AlGa2NAs2 (Imm2, No. 44) by DFT-LDA => lowest optical phonon at the zone centre (negative if imaginary) 63.53 cm⁻¹